Computed values

1. TlAt (Fm-3m), (001) face, 7.0 Å thick layer: r2SCAN γ_surf 0.09 J/m^2